trigonal intermetallic MgCd2Bi2 [P-3m1, No. 164] by TASK => calculated energy band gap 0.0 eV
Cs4BeBi2 [R-3m] by hybrid DFT (HSE06) => calculated energy band gap 1.1 eV
MgMnNi4Au2N2 [I4/mmm] by HSE12s (remark: not the ground state) => calculated energy band gap 0.0 eV
tetragonal calcium gold zinc silicide (CaAuZn2Si) [I4mm, No. 107], -2.4% uniaxial strain along [100] by hybrid DFT (HSE06) => calculated energy band gap 0.0 eV
triclinic GaPOSe2S [P1, No. 1] by TASK => calculated energy band gap 3.2 eV
orthorhombic ordered GaAs0.75Sb0.25 [Amm2, No. 38] by hybrid DFT (HSE06) => calculated energy band gap 0.6 eV [expt.: GaAs0.75Sb0.25 (alloy, F-43m): band gap 1.08 eV (film, 300 K, photoemission)]
tetragonal Fr2AsOCl5 [I4mm, No. 107] by hybrid DFT (HSE06) => calculated energy band gap 2.4 eV
ScTi2N3 [P-3m1], on the lattice of ScHf2N3 by hybrid DFT (HSE06) => calculated energy band gap 0.0 eV